Calculated properties

| crystal | space group | case | method | remark | result |
|---|---|---|---|---|---|
| Al<sub>2</sub>PBi | I-42d | - | GGA-PBEsol | doubtful | mean electronic relative permittivity 12.64; long-wavelength refractive index (mean over directions) 3.556 |
| GeSnSSe | Cm | - | GGA-PBEsol | - | formation energy -0.36 eV/atom |
| InGaY2N4 | R3m | +1.2% uniaxial strain along [11-20] | r2SCAN+D3(BJ) | - | computed smallest direct gap 1.071 eV |
| copper indium telluride (CuInTe<sub>2</sub>) | I-42d | -1.5% biaxial strain in the (110) plane | HSE | - | strain normal to the (110) plane 1.152 % |
| GeSi<sub>5</sub> | I-4m2 | - | GGA-PBEsol | - | volume 20.4 Å³/atom |
| WRh | P4/mmm | - | r²SCAN | - | volume 14.6 Å³/atom |
| GeSiO<sub>4</sub> | Cmmm | - | rMS-RPBEl | - | computed smallest direct gap 3.381 eV |
| Sn<sub>3</sub>AgSr | I4mm | - | r²SCAN | - | resistivity times mean free path, ρλ (along c) 89.36 10⁻¹⁶ Ω m² |
| Si<sub>5</sub>C | Imm2 | at 6 GPa | GFN1-xTB (tight binding) | - | density of states within about 0.2 eV of the Fermi level 0.050 states/eV per atom |
| CuYTe<sub>2</sub>O<sub>8</sub> | P-1 | - | GGA-PBEsol | - | density of states within about 0.4 eV of the Fermi level 0.229 states/eV per atom; shear modulus (Hill average) 39.93 GPa; Young's modulus (Hill average) 102.6 GPa; Poisson's ratio (Hill average) 0.285; longitudinal speed of sound in a polycrystal 4.695 km/s; transverse speed of sound in a polycrystal 2.574 km/s |
| Fe3GaZn2 | P6/mmm | - | GGA-PBEsol | not the ground state | volume 14.3 Å³/atom |
| AlAuHf | F-43m | - | MS2 | - | formation energy -0.53 eV/atom |
| argyrodite Li<sub>6</sub>PO<sub>5</sub>Cl | - | - | DSH | - | computed smallest direct gap 9.435 eV |
| Nb<sub>3</sub>C<sub>2</sub> | P4/mbm | - | AM05 | doubtful: it includes the strain energy of another functional's geometry | formation energy -0.27 eV/atom |
| RbTl<sub>3</sub>S<sub>2</sub> | P-4m2 | at 0.5 GPa | GGA-PBEsol | without LO-TO splitting | highest zone-center phonon 179 cm-1 |
| AlTaO4 | F-43m | on the lattice of AlVO4 | HSE | - | computed smallest direct gap 6.581 eV |